ZnTe (F-43m) with Ga replacing 1.56% of the Zn atoms (2.8×10²⁰ cm⁻³) (periodic array of neutral dopants, at the undoped r2SCAN+rVV10 lattice, no spin-orbit coupling) was studied in r2SCAN (remark: not checked against measurements; its carriers are neither clearly free nor bound), where its mean energy of the minority-spin Ga s level in the conduction band (above the valence band edge) equals 1.95 eV, its bottom of the minority-spin Ga s level in the conduction band (above the valence band edge) equals 1.86 eV, its top of the minority-spin Ga s level in the conduction band (above the valence band edge) equals 2.01 eV, its filling of the minority-spin Ga s level in the conduction band equals 0.0 % and its share on Ga of the minority-spin Ga s level in the conduction band equals 30 %.